With r2SCAN+rVV10, we obtain for amorphous Ge22As47Se31 (at.%) (remark: a learned potential made the glass; this method failed its lab check; its conductivities tend to be low) a Allen-Feldman thermal conductivity (100 K) of 0.150 W/(m K), a Allen-Feldman thermal conductivity (150 K) of 0.161 W/(m K), a Allen-Feldman thermal conductivity (200 K) of 0.165 W/(m K), a Allen-Feldman thermal conductivity (250 K) of 0.168 W/(m K), a Allen-Feldman thermal conductivity (400 K) of 0.171 W/(m K) and a Allen-Feldman thermal conductivity (500 K) of 0.171 W/(m K).

Calculations on amorphous Hf0.74Y0.15Si0.11O1.4N0.35 with r2SCAN+rVV10 (remark: a learned potential made the glass; this method failed its lab check; its conductivities tend to be low) yield a Allen-Feldman thermal conductivity (600 K) of 0.898 W/(m K).

Calculations on amorphous La2O3–HfO2–Al2O3 (37.4 mol% La2O3, 47.3 mol% HfO2, 15.3 mol% Al2O3) with r2SCAN+rVV10 (remark: a learned potential made the glass; this method failed its lab check; its conductivities tend to be low) yield a Allen-Feldman thermal conductivity (600 K) of 0.849 W/(m K).

With r2SCAN+rVV10, we obtain for amorphous La2O3–SiO2–Al2O3 (28.7 mol% La2O3, 52.9 mol% SiO2, 18.4 mol% Al2O3) (remark: a learned potential made the glass; this method failed its lab check; its conductivities tend to be low) a Allen-Feldman thermal conductivity (600 K) of 0.808 W/(m K).

With r2SCAN+rVV10, we obtain for amorphous Si62Ca38 oxynitride with 18% N (remark: a learned potential made the glass; this method failed its lab check; its conductivities tend to be low) a Allen-Feldman thermal conductivity (600 K) of 1.06 W/(m K).

Calculations on amorphous P5Se51S44 (at.%) with r2SCAN+rVV10 (remark: a learned potential made the glass; this method failed its lab check; its conductivities tend to be low) yield a Allen-Feldman thermal conductivity (100 K) of 0.118 W/(m K), a Allen-Feldman thermal conductivity (150 K) of 0.123 W/(m K), a Allen-Feldman thermal conductivity (200 K) of 0.125 W/(m K), a Allen-Feldman thermal conductivity (250 K) of 0.126 W/(m K), a Allen-Feldman thermal conductivity (400 K) of 0.127 W/(m K) and a Allen-Feldman thermal conductivity (500 K) of 0.128 W/(m K).

With r2SCAN+rVV10, we obtain for amorphous SiO2–MgO–B2O3 (55.7 mol% SiO2, 41.2 mol% MgO, 3.1 mol% B2O3) (remark: a learned potential made the glass; this method failed its lab check; its conductivities tend to be low) a Allen-Feldman thermal conductivity (100 K) of 0.469 W/(m K), a Allen-Feldman thermal conductivity (150 K) of 0.669 W/(m K), a Allen-Feldman thermal conductivity (200 K) of 0.806 W/(m K), a Allen-Feldman thermal conductivity (250 K) of 0.900 W/(m K), a Allen-Feldman thermal conductivity (400 K) of 1.06 W/(m K) and a Allen-Feldman thermal conductivity (500 K) of 1.11 W/(m K).

Calculations on amorphous Ge11Te23Se66 (at.%) with r2SCAN+rVV10 (remark: a learned potential made the glass; this method failed its lab check; its conductivities tend to be low) yield a Allen-Feldman thermal conductivity (100 K) of 0.120 W/(m K), a Allen-Feldman thermal conductivity (150 K) of 0.124 W/(m K), a Allen-Feldman thermal conductivity (200 K) of 0.126 W/(m K), a Allen-Feldman thermal conductivity (250 K) of 0.127 W/(m K), a Allen-Feldman thermal conductivity (400 K) of 0.128 W/(m K) and a Allen-Feldman thermal conductivity (500 K) of 0.128 W/(m K).

Calculations on amorphous PbO–GeO2–Bi2O3–Nb2O5 (50.3 mol% PbO, 29.9 mol% GeO2, 12.6 mol% Bi2O3, 7.2 mol% Nb2O5) with r2SCAN+rVV10 (remark: a learned potential made the glass; this method failed its lab check; its conductivities tend to be low) yield a Allen-Feldman thermal conductivity (100 K) of 0.248 W/(m K), a Allen-Feldman thermal conductivity (150 K) of 0.313 W/(m K), a Allen-Feldman thermal conductivity (200 K) of 0.358 W/(m K), a Allen-Feldman thermal conductivity (250 K) of 0.390 W/(m K), a Allen-Feldman thermal conductivity (400 K) of 0.440 W/(m K) and a Allen-Feldman thermal conductivity (500 K) of 0.456 W/(m K).

With r2SCAN+rVV10, we obtain for amorphous ZnO–Ga2O3–Al2O3–ZrO2 (65.4 mol% ZnO, 15.1 mol% Ga2O3, 10.7 mol% Al2O3, 8.8 mol% ZrO2) (remark: a learned potential made the glass; this method failed its lab check; its conductivities tend to be low) a Allen-Feldman thermal conductivity (600 K) of 0.918 W/(m K).

Calculations on amorphous Al0.55Si0.3La0.15O1.08N0.38 with r2SCAN+rVV10 (remark: a learned potential made the glass; this method failed its lab check; its conductivities tend to be low) yield a Allen-Feldman thermal conductivity (100 K) of 0.411 W/(m K), a Allen-Feldman thermal conductivity (150 K) of 0.619 W/(m K), a Allen-Feldman thermal conductivity (200 K) of 0.774 W/(m K), a Allen-Feldman thermal conductivity (250 K) of 0.888 W/(m K), a Allen-Feldman thermal conductivity (400 K) of 1.08 W/(m K) and a Allen-Feldman thermal conductivity (500 K) of 1.15 W/(m K).

Calculations on amorphous In81Ge19 oxide with r2SCAN+rVV10 (remark: a learned potential made the glass; this method failed its lab check; its conductivities tend to be low) yield a Allen-Feldman thermal conductivity (100 K) of 0.434 W/(m K), a Allen-Feldman thermal conductivity (150 K) of 0.568 W/(m K), a Allen-Feldman thermal conductivity (200 K) of 0.659 W/(m K), a Allen-Feldman thermal conductivity (250 K) of 0.720 W/(m K), a Allen-Feldman thermal conductivity (400 K) of 0.812 W/(m K) and a Allen-Feldman thermal conductivity (500 K) of 0.839 W/(m K).

With r2SCAN+rVV10, we obtain for amorphous Ga13Ge7Sb50S30 (at.%) (remark: a learned potential made the glass; the alloy has partly unmixed; this method failed its lab check; its conductivities tend to be low) a Allen-Feldman thermal conductivity (600 K) of 0.178 W/(m K).

With r2SCAN+rVV10, we obtain for amorphous Ge48In11S25Se16 (remark: a learned potential made the glass; this method failed its lab check; its conductivities tend to be low) a Allen-Feldman thermal conductivity (100 K) of 0.212 W/(m K), a Allen-Feldman thermal conductivity (150 K) of 0.233 W/(m K), a Allen-Feldman thermal conductivity (200 K) of 0.242 W/(m K), a Allen-Feldman thermal conductivity (250 K) of 0.247 W/(m K), a Allen-Feldman thermal conductivity (400 K) of 0.253 W/(m K) and a Allen-Feldman thermal conductivity (500 K) of 0.254 W/(m K).

Calculations on amorphous Ta38Si30Zr22Y10 oxide with r2SCAN+rVV10 (remark: a learned potential made the glass; this method failed its lab check; its conductivities tend to be low) yield a Allen-Feldman thermal conductivity (600 K) of 0.819 W/(m K).

With r2SCAN+rVV10, we obtain for amorphous SnO2–SiO2–WO3 (57 mol% SnO2, 29 mol% SiO2, 14 mol% WO3) (remark: a learned potential made the glass; this method failed its lab check; its conductivities tend to be low) a Allen-Feldman thermal conductivity (600 K) of 0.644 W/(m K).